DFT (PBE) predicts that tetragonal ordered Si0.5Ge0.5O2 (space group P-421m) has a CBM effective mass of 0.33 m_e.
DFT-LDA gives Co (space group Fm-3m) (spins alternating (001) planes) (remark: doubtful: it includes the strain energy of another functional's geometry) a relative energy (reference: run with ferromagnetic initial moments) of 38.55 meV per Co atom.
DFT (PBEsol) predicts that TiSi6C7 (space group R3m) (+0.75% uniaxial strain along [0001]) has an average strain perpendicular to the loading direction of -0.095 %.
LAK gives HfTiSi2O8 (space group Immm) a formation energy of -3.12 eV/atom.
PET-OMat-S (machine-learned potential) gives FeCoB2 (space group Pmn21) a wavenumber of the lowest-lying optical phonon at the Brillouin zone centre (negative if imaginary) of 188.7 cm^-1.
HSE06 hybrid DFT gives CsNa3S2 (space group C2/m) (on the lattice of CsAg3S2) a computed E_gap of 3.07 eV.
r2SCAN meta-GGA predicts that tetragonal Sn2HfTiO6 (space group P4/mmm) (remark: doubtful) has a CBM effective mass of 0.78 m_e.
MACE-MPA-0 (machine-learned potential) predicts that tetragonal Pb2SnNbO6 (space group P4/mmm) (remark: without LO-TO splitting) has an ω_max(Γ) of 586 cm^-1.
r2SCAN meta-GGA predicts that rhombohedral Mn3SnP (space group R-3m) (remark: doubtful: it includes the strain energy of another functional's geometry) has a formation energy of -0.10 eV/atom.
DFT-LDA gives In4SeS3 (space group P3m1) a formation energy of -0.57 eV/atom.
DFT (PBE) predicts that monoclinic Li2TaNbO6 (space group C2) (under uniaxial strain of +0.5% in the [010] direction) has a computed E_gap of 3.80 eV.
PW91 gives monoclinic Ge2Bi2STe4 (space group Cm) (remark: doubtful: it includes the strain energy of another functional's geometry) a formation energy of -0.13 eV/atom.
PET-OMat-S (machine-learned potential) predicts that rhombohedral TlBiS2 (space group R-3m) (+0.75% biaxial strain parallel to (0001)) (remark: without LO-TO splitting) has an ω_max(Γ) of 233 cm^-1.
DFT (PBEsol) gives RhCo11 (space group Pmm2) (at 5 GPa) a V/N of 10.5 A^3/atom.
r2SCAN meta-GGA gives orthorhombic BaSnTi2O6 (space group Pmm2) (remark: doubtful: it includes the strain energy of another functional's geometry) a formation energy of -2.94 eV/atom.
WC gives cubic NiCo2S4 (space group Fd-3m) (remark: doubtful: it includes the strain energy of another functional's geometry) a formation energy of -0.59 eV/atom.